NiCuAl in I4mm, -1% biaxial strain in the (100) plane
functional: LDA (VWN)
N(E) within ~0.2 eV of EF: 0.442 states/eV per atom
mean magnitude of the group velocity on the Fermi surface: 6.679 10⁵ m/s